DFT results

HSE06 (relaxed in HSE06) run on interstitial O2 molecule in amorphous In-Ga-Zn oxide (In:Ga:Zn = 2:1:1), at a site beside a void where it rests at charge 0 as a triplet O2 molecule, with O bonded to In at 2.61 Å, and O bonded to Zn at 2.30 Å (remark: a learned potential made the glass; not checked against measurements, and a related check on crystals missed; one site in one model; includes a lasting rearrangement of the glass) finished: effective correlation energy U = 0.35 eV
HSE run on •Si≡Si3 defect near the Si2N2O/Si(001) interface, d_int = 1.0 Å (in Si, from interface #2) (remark: one site in one model; this method failed its lab check) finished: effective correlation energy U (charge 0) = 0.95 eV
HSE run on substitutional N at the O site in a-InGaZnO with In:Ga:Zn = 1:2:1, O site with initial bond lengths O–Ga = 1.84 and 1.93 Å, O–In = 2.10 Å, O–Zn = 2.30 Å (remark: a learned potential made the glass; not checked against measurements, and a related check on crystals missed; a single hole may be bound too weakly; one site in one model) finished: effective correlation energy U = -1.18 eV
TASK run on extra H atom at an interstitial site near the amorphous Al2O3/amorphous In3GaZn2O8 interface, 0.5 Å inside a-Al2O3 from interface 2, coordinated by 1 O (q = +1) or by 1 In and 1 Zn (q = -1) (remark: one site in one model; its depth differs with its charge; the same calculation in HSE06 missed its lab check) finished: effective correlation energy U (charge 0) = -4.53 eV
r²SCAN run on interstitial O in amorphous In-Ga oxide (In:Ga = 1:5), at a site where it rests at charge 0 as a peroxide ion, with O bonded to Ga at 1.91 Å, Ga at 2.04 Å, and O bonded to Ga at 2.08 Å, Ga at 2.21 Å (remark: a learned potential made the glass; not checked against measurements, and a related check on crystals missed; a single hole may be bound too weakly; one site in one model; includes a lasting rearrangement of the glass) finished: effective correlation energy U = -0.43 eV
DD-PBE0 run on O2 interstitial in amorphous Ga-Zn oxide with a cation ratio of Ga:Zn = 1:1, adjacent to a void, where the charge 0 state is a triplet O2 molecule with one O bound to Zn (2.39 Å) and one bound to no metal (remark: a learned potential made the glass; not checked against measurements, and a related check on crystals missed; one site in one model) finished: effective correlation energy U = -0.28 eV
DD-PBE0 run on O interstitial in amorphous In-Ga-Zn-O (In:Ga:Zn = 5:1:6), at a site where it rests at charge 0 as a peroxide ion, with O bonded to In at 2.17 Å, Zn at 2.21 Å, In at 2.55 Å, and O bonded to In at 2.13 Å, In at 2.38 Å, In at 2.41 Å (remark: a learned potential made the glass; not checked against measurements, and a related check on crystals missed; a single hole may be bound too weakly; one site in one model) finished: effective correlation energy U = -0.83 eV
r²SCAN run on Si3≡C• dangling bond near the SiO2/4H-SiC(11-20) interface, 0.9 Å into the 4H-SiC from interface 2 (remark: one site in one model; a lower electronic state wasn't relaxed; the same calculation in HSE06 failed its lab check) finished: effective correlation energy U (charge 0) = 1.68 eV